First-principles data

orthorhombic Ba4CuPd3 [Pmm2] by DFT (r2SCAN) => unscreened plasma energy of free electrons 2.93 eV, least unscreened plasma energy over polarisations 2.61 eV, lowest plasmon 6.08 eV, sunlight absorbed by an opaque piece 54 %, daylight through a 10 nm film 39 %, width of hyperbolic range 0.00 eV
orthorhombic In3Pt2ScY2 [Amm2] by DFT (r2SCAN) => unscreened plasma energy of free electrons 3.92 eV, least unscreened plasma energy over polarisations 2.84 eV, lowest plasmon 12.52 eV, plasmonic quality −ε1/ε2 at 633 nm 0.30, sunlight absorbed by an opaque piece 38 %, daylight through a 10 nm film 26 %
VWMo6 [P4/mmm] by DFT (r2SCAN) => unscreened plasma energy of free electrons 6.97 eV, least unscreened plasma energy over polarisations 6.86 eV, lowest plasmon 11.05 eV, plasmonic quality −ε1/ε2 at 633 nm 0.08, sunlight absorbed by an opaque piece 34 %, daylight through a 10 nm film 15 %
tetragonal CrMn2Zn [P4/mmm] by DFT (r2SCAN) => unscreened plasma energy of free electrons 4.61 eV, least unscreened plasma energy over polarisations 4.41 eV, lowest plasmon 14.28 eV, plasmonic quality −ε1/ε2 at 633 nm 0.01, sunlight absorbed by an opaque piece 47 %, daylight through a 10 nm film 33 %
orthorhombic Ge3Sr2Zn [Fmmm] by DFT (r2SCAN) => unscreened plasma energy of free electrons 3.61 eV, least unscreened plasma energy over polarisations 1.82 eV, lowest plasmon 12.71 eV, sunlight absorbed by an opaque piece 55 %, daylight through a 10 nm film 34 %, width of hyperbolic range 0.00 eV
tetragonal BaCu6P2 [P4/mmm] by DFT (r2SCAN) => unscreened plasma energy of free electrons 4.50 eV, least unscreened plasma energy over polarisations 3.82 eV, lowest plasmon 12.77 eV, sunlight absorbed by an opaque piece 50 %, daylight through a 10 nm film 37 %, width of hyperbolic range 0.00 eV
trigonal C2CrGa2Mo3 [P3m1] by DFT (r2SCAN) => unscreened plasma energy of free electrons 3.73 eV, least unscreened plasma energy over polarisations 1.45 eV, lowest plasmon 22.25 eV, sunlight absorbed by an opaque piece 45 %, daylight through a 10 nm film 25 %, width of hyperbolic range 0.16 eV
tetragonal Ba2Bi4PdRh3 [P-4m2] by r²SCAN+rVV10 => unscreened plasma energy of free electrons 3.77 eV, least unscreened plasma energy over polarisations 2.34 eV, lowest plasmon 10.75 eV, plasmonic quality −ε1/ε2 at 633 nm 0.37, sunlight absorbed by an opaque piece 44 %, daylight through a 10 nm film 48 %
trigonal In2Mg7 [P-31m] by DFT (r2SCAN) => unscreened plasma energy of free electrons 6.66 eV, least unscreened plasma energy over polarisations 6.20 eV, lowest plasmon 11.17 eV, plasmonic quality −ε1/ε2 at 633 nm 2.4, sunlight absorbed by an opaque piece 11 %, daylight through a 10 nm film 19 %
rhombohedral CuGa4Pd2Sr [R-3m] by DFT (r2SCAN) => unscreened plasma energy of free electrons 5.89 eV, least unscreened plasma energy over polarisations 3.15 eV, lowest plasmon 13.27 eV, plasmonic quality −ε1/ε2 at 633 nm 0.47, sunlight absorbed by an opaque piece 34 %, daylight through a 10 nm film 33 %
orthorhombic Au3Pd7Zn2 [Fmmm] by DFT (r2SCAN) => unscreened plasma energy of free electrons 4.90 eV, least unscreened plasma energy over polarisations 4.80 eV, plasmonic quality −ε1/ε2 at 633 nm 0.44, sunlight absorbed by an opaque piece 34 %, daylight through a 10 nm film 28 %, width of hyperbolic range 0.00 eV
monoclinic C2NO3Zr6 [C2/m] by DFT (r2SCAN) => unscreened plasma energy of free electrons 5.91 eV, least unscreened plasma energy over polarisations 3.63 eV, lowest plasmon 16.05 eV, plasmonic quality −ε1/ε2 at 633 nm 0.34, sunlight absorbed by an opaque piece 29 %, daylight through a 10 nm film 31 %
orthorhombic Co4FeZn [Cmmm] by DFT (r2SCAN) => unscreened plasma energy of free electrons 6.68 eV, least unscreened plasma energy over polarisations 6.56 eV, lowest plasmon 15.39 eV, plasmonic quality −ε1/ε2 at 633 nm 0.31, sunlight absorbed by an opaque piece 33 %, daylight through a 10 nm film 23 %
tetragonal CSi2W2Y [P4/mmm] by DFT (r2SCAN) => unscreened plasma energy of free electrons 4.30 eV, least unscreened plasma energy over polarisations 3.95 eV, lowest plasmon 19.70 eV, sunlight absorbed by an opaque piece 45 %, daylight through a 10 nm film 19 %, width of hyperbolic range 0.00 eV
tetragonal AuNi3Sb4Sr2 [P-4m2] by DFT (r2SCAN) => unscreened plasma energy of free electrons 3.95 eV, least unscreened plasma energy over polarisations 3.39 eV, lowest plasmon 13.82 eV, plasmonic quality −ε1/ε2 at 633 nm 0.09, sunlight absorbed by an opaque piece 45 %, daylight through a 10 nm film 44 %
rhombohedral S2Y3 [R-3m] by DFT (r2SCAN) => unscreened plasma energy of free electrons 2.95 eV, lowest plasmon 12.94 eV, plasmonic quality −ε1/ε2 at 633 nm 0.43, sunlight absorbed by an opaque piece 46 %, daylight through a 10 nm film 48 %, width of hyperbolic range 0.00 eV